| formula | space group | case | method | remark | result |
|---|---|---|---|---|---|
| ligand redistribution ReF₆(g) + SiH₂I₂(g) → ReF₅I(g) + SiH₂FI(g) | - | - | PBE0-D3(BJ)//ωB97X-D3(BJ) | not checked against measurements; strong spin-orbit coupling is left out | 298 K activation enthalpy for the doublet channel measured from the separated-reactant asymptote 97.6 kJ/mol |
| the gas-phase dissociative ionization e⁻ + CoFCl(tmeda) → CoF(tmeda) + Cl⁺ + 2 e⁻ | - | tmeda: tetramethylethylenediamine | PBE0-D3(BJ)//ωB97X-D3(BJ) | not checked against measurements | minimum energy thermochemically required for the reaction at 0 K 17.58 eV |
| α-Al2O3 | R-3c | interstitial Pt, net spin 0 μB at charge +2 and 1 μB at charge +1 | hybrid DFT (HSE06) | - | transition level ε(1+/2+) measured from the VBM 3.82 eV; transition level ε(1+/2+) measured down from the CBM 4.29 eV |
| gaseous InH2(NMe2) | - | name: (dimethylamido)dihydridoindium | binary-encounter-Bethe (BEB) theory on G0W0 levels//ωB97X-D3(BJ) | not checked against measurements | peak position of the electron-impact ionization cross section 74 eV |
| In-Ga-Zn oxide (amorphous, 3:2:1 metal atomic ratio) | - | In atom (with a share of the trapped electrons; neighbours O at 2.13, 2.19, 2.21, 2.28 and 2.41 Å; nearest metal Ga at 2.63 Å; 1.92 Å from the defect) at an O vacancy (charge 0; the missing O was bonded to 1 In and 2 Ga; nearest metals Ga at 1.5 Å, In at 1.9 Å, Ga at 2.2 Å, Ga at 3.4 Å and Ga at 3.5 Å) | LAK on r2SCAN geometries | such values missed their lab check, which had only other elements; a learned potential made the glass | ¹¹⁵In C_Q -238 MHz; electric field gradient asymmetry parameter 0.58 |
| In-Ga-Zn oxide (amorphous, 2:3:1 metal atomic ratio) | - | Ga atom (bonded to 4 O; 3.62 Å from the defect) at interstitial H (charge +1; as a hydroxyl; nearest metals Ga at 2.6 Å, Ga at 2.6 Å, In at 2.7 Å, Zn at 2.8 Å and Ga at 2.8 Å) | DFT (r2SCAN) | such values missed their lab check; a learned potential made the glass; includes a lasting rearrangement of the glass | quadrupole interaction constant C_Q of the ⁷¹Ga nucleus 20.4 MHz; electric field gradient asymmetry parameter 0.54 |
| 4H-carborundum | - | complex formed by a B dopant on a C site and a B dopant on a C site, 4H polytype, charge 0, on the C site with 4 Si at 1.89 Å, atom: C with 4 Si at 1.89 to 1.91 Å, 3.2 Å from the defect | r2SCAN ΔSCF | such values missed their lab check | C 1s BE shift referenced to the same crystallographic site in the pristine host 0.12 eV; C 1s core-level shift with respect to the site-averaged pristine bulk value 0.15 eV; initial-state term of ΔE_B(C 1s) (defective minus perfect crystal, same site) 0.30 eV; final-state relaxation contribution to the C 1s BE shift from the perfect-lattice value at the same site -0.18 eV |
| oxygen vacancy in 1:1:2 amorphous In-Ga-Zn oxide (In:Ga:Zn cation ratio) | - | mean over 3 sites with 1 In + 2 Zn around the O site | hybrid DFT (HSE06) | a learned potential made the glass; not checked against measurements; the RPA puts such levels lower in energy; some of its traps are shallow in r2SCAN, and may ionise in a larger cell | transition level ε(0/2+) measured down from the CBM -0.10 eV; +2/0 defect level depth below the conduction band edge (positive = below E_C), after any hop to a lower-energy site in each charge state -0.02 eV |
| monoclinic zirconium(IV) oxide | P2₁/c, #14 | complex formed by a Ta dopant on a Zr site and a Mg dopant on a Zr site, charge 0, spin 1/2, about C1 symmetry, nucleus: Ta with 7 O at 1.87 to 2.29 Å, part of the defect, 4.26 Å from the atom with the most spin | hybrid DFT (HSE06) | transition-metal guests' couplings missed their lab check; this charge is never the stable one; the PAW potential made test molecules' isotropic parts too large; the isotropic part lacks core polarization; in a test radical the isotropic part was over 25% off the all-electron value | principal ¹⁸¹Ta HFCC (lowest in magnitude) -0.20 MHz; intermediate-magnitude principal value of the ¹⁸¹Ta hyperfine coupling tensor -0.26 MHz; ¹⁸¹Ta A-tensor principal component with the largest absolute value -0.55 MHz |
| In-Ga-Zn oxide (amorphous, 2:1:2 metal atomic ratio) | - | O atom (bonded to 2 In, 1 Ga and 1 Zn; 3.51 Å from the defect) at interstitial H (charge -1; as a hydroxyl; nearest metals Zn at 2.5 Å, In at 2.8 Å, In at 3.0 Å, In at 3.1 Å and Zn at 3.2 Å) | LAK on r2SCAN geometries | such values missed their lab check; a learned potential made the glass; metals trap two of the electrons, and in HSE06 such forms are almost never as stable as charge +1 | ¹⁷O quadrupole coupling constant (C_Q) -1.72 MHz |
| adsorbate-free β-Si₃N₄(101̄0) | - | Hf atom (bonded to 4 Cl, and to 2 N of the surface) of intact adsorbed HfCl4, coverage 0.76 per nm² | r2SCAN on r2SCAN+rVV10 geometries | partly dissociated, with a bond stretched by over 18%; at best metastable, as a reacted form is lower; less sure, as electrons probably drifted into a level that the hole pulls down | net Bader charge of the core-ionized hafnium atom, core-hole charge included 2.33 e; ΔN_Bader of the adsorbate (core-hole state minus ground state, overestimates charge transfer) 0.46 |
| Al(CH3)2 adsorbed on Al-terminated RuAl(100) precovered with 16.7 O per nm² | - | 1.07 nm² cell | r2SCAN+rVV10//rev-vdW-DF2 | the same calculation in rev-vdW-DF2 missed its lab check on clean surfaces; the surface itself rearranges; the layer rearranges into a lower form than its reference; an adsorbed state may be short-lived | formation energy (reference species: Al(s), CH₄(g), H₂(g)) -1.90 eV |
| gaseous B(NH2)(NHtBu)2 | - | name: aminobis(tert-butylamino)borane | binary-encounter-Bethe (BEB) theory on Hartree-Fock orbitals with an ωB97M-V threshold | not checked against measurements | total electron ionization cross section at 50 eV 27.6 Å²; total electron ionization cross section at 70 eV 29.6 Å²; total electron ionization cross section at 100 eV 29.0 Å²; total electron ionization cross section at 200 eV 23.2 Å²; total electron ionization cross section at 500 eV 13.7 Å²; total electron ionization cross section at 1000 eV 8.30 Å² |
| cluster of 3 In atoms on a single layer of 1T-PtSe₂ | - | lowest form found, unreacted with the surface | r2SCAN+rVV10 | this method missed its lab check | E_b = [n E_adatom/slab − E_cluster/slab − (n − 1) E_slab]/n 0.08 eV; energy cost of splitting off one atom as an isolated adatom 0.22 eV; per-atom atomisation energy of the adsorbed cluster into gas-phase atoms, leaving the clean slab 1.90 eV |
| hafnon (hafnium(IV) silicate) | - | complex formed by a B dopant on a Si site and a B dopant on a Si site, charge -1, spin 1/2, about C1 symmetry, nucleus: O with 1 B at 1.50 Å and 2 Hf at 2.08 to 2.22 Å, 2.86 Å from the atom with the most spin | PBEsol on HSE06 geometries | this charge is never the stable one | Fermi contact hyperfine coupling a_iso of ¹⁷O -3.43 MHz; electron–nuclear dipolar coupling constant T for ¹⁷O (A∥ = A_iso + 2T) -10.6 MHz; ¹⁷O NQCC -3.06 MHz; spin density integrated over the atom's Voronoi cell 0.067 electrons |
| cleavage of the indium-nitrogen (In-N) bond of the InN model cluster In(OH)₂(H₂O)-NHIn(OH)₂(H₂O) by H₂O₂ in water, the O-O bond of H₂O₂ remaining whole | - | 3 further explicit waters, etchant at 1 mol/L, a path on which the metal first binds the new group | r2SCAN-D4/SMD//B3LYP-D4 | this method missed its lab check; the change with temperature is unreliable; the metal has fewer neighbors than in many solids, so may react far more easily than its film; the metal may hold too few waters; ωB97M-V's barriers on metals are below measured ones; forms with a further bridge, which can be much lower, were left out | lg(k/s⁻¹) per bond from Eyring theory at 80 °C and c(etchant) = 1 mol/L 4.6 |
| reaction RhCp(CO)2* + H* → Rh(CO)2* + CpH* on Rh(211) precovered with 11.2 H per nm² | - | 1.78 nm² cell | harmonic transition-state theory on r2SCAN+rVV10//rev-vdW-DF2 | the same calculation in rev-vdW-DF2 missed its lab check on clean surfaces' barriers; an adsorbate's ring lies on the surface, and has nearly left its metal; the barrier may be too low, as DFT didn't follow the whole path; DFT didn't follow the whole path; the slab's lower magnetic state isn't used; may be too fast, as any rise to the separated fragments isn't counted | common logarithm of the rate constant of the forward reaction in s⁻¹ per site, at 200 °C and unit coverages 4.7; common logarithm of the rate constant of the forward reaction in s⁻¹ per site, at 300 °C and unit coverages 6.2; common logarithm of the rate constant of the forward reaction in s⁻¹ per site, at 400 °C and unit coverages 7.2 |
| single Al adatom at an Ag-substituted B-type step of Al(111), with every second edge atom replaced by Ag | - | - | transition-state theory on RPBE with r2SCAN+rVV10's prefactor | the same calculation in r2SCAN+rVV10 missed its lab check on barriers; the adatom is metastable, as it's lower once it enters or rearranges the surface; the added element's arrangement is assumed | hop frequency per pathway for crossing the descending step at 25 °C 1.4e+07 s⁻¹; hop frequency per pathway for crossing the descending step at 100 °C 1.5e+08 s⁻¹; hop frequency per pathway for crossing the descending step at 250 °C 2.4e+09 s⁻¹; hop frequency per pathway for crossing the descending step at 400 °C 1.1e+10 s⁻¹ |
| ordered AlSb₀.₅As₀.₅ | P4̄m2, #115 | C interstitial, an ordered alloy | r2SCAN+rVV10 with HSE06 band edges | a lower state may be missing | ZPL (h⁺ capture at q = -1) 0.99 eV; reorganisation energy λ for hole capture by a centre of charge -1 0.34 eV; ⟨ħω⟩ (h⁺ capture, initial q = -1) 32 meV; lower bound on the electron–phonon coupling strength (Huang–Rhys S) for hole capture at defect charge -1 10.6; classical energy barrier for hole capture by multiphonon emission at charge -1 0.31 eV; emission bandwidth at 300 K for hole capture by a center of charge -1 0.33 eV |
| amorphous indium-zinc oxide (5:1 In:Zn) | - | O atom (neighbours Zn at 2.03 Å (which has 4 O), In at 2.15 Å (6 O), In at 2.15 Å (6 O), In at 2.39 Å (6 O)), defect-free, quenched sample 4, 1 eV broadening, energy scale calibrated to ZnO's measured peak | LAK with a full core hole on r2SCAN geometries | not checked against measurements; a learned potential made the glass | cross section at the 1st of 2 maxima in the O K-edge NEXAFS spectrum 0.90 Mb; maximum cross-section σ_max of O K-edge absorption peak 2 of 2 0.86 Mb |
| diffusion of the pair of substitutional In and a vacancy on Al sites along the Σ5 (310)[001] symmetric tilt grain boundary in L12 Al3Sc | - | - | DFT (PBEsol) | not checked against measurements | defect segregation energy with respect to bulk Al₃Sc (negative = bound) -1.32 eV |
| nitrided SiO2 on Si0.75Ge0.25(110) strained to Si | - | Si dangling bond (backed by two Si and one Ge) (charge 0; spin moment 1 μB; 0.7 Å into the Si0.75Ge0.25 from the interface; nearest its centre are Si at 0.0 Å, Si at 2.3 Å and Si at 2.3 Å) in a stack | PBEsol on HSE06 geometries | atoms' shifts narrowly missed their lab check; one small model of the interface | change in initial-state O 1s binding energy caused by the defect at one atom 3.9 Å from its centre -0.01 eV; average initial-state Si 2p BE shift due to the defect for 2 atoms 3.9 Å from its center -0.01 eV; change in initial-state Ge 2p binding energy caused by the defect at one atom 3.9 Å from its centre 0.00 eV; change in initial-state O 1s binding energy caused by the defect at one atom 4.0 Å from its centre -0.02 eV; change in initial-state Si 2p binding energy caused by the defect at one atom 4.0 Å from its centre 0.00 eV; change in initial-state Si 2p binding energy caused by the defect at one atom 4.1 Å from its centre -0.01 eV |
| a-SiO₂ surface at a coverage of 4.1 OH/nm² | - | band of the Si-O stretch of O bonded to Hf and Si (one mode per cell) at the reacting site after the step O-H* + O-Hf(OMe)3* → (O)2Hf(OMe)2* + MeOH (earlier: Hf(OMe)4 monomer binds at O-H and loses OMe as MeOH), 1.5 nm² cell | DFT (PBEsol) | not checked against measurements; one small patch, and a learned potential made the glass; the product may have lower forms | out-of-plane IR intensity per cell 20 km/mol |
| GaN(0001) with three quarters of the topmost Ga atoms bearing OH and the remaining quarter bearing H₂O | - | reaction O-H* + ZnEt2 → O-ZnEt* + C2H6 (first ligand exchange), 1.05 nm² cell | r2SCAN+rVV10 | other bonds change too; the polar slab has an unscreened field | change in the reaction energy on including ZPE, for separated reactants going to separated products 0.02 eV |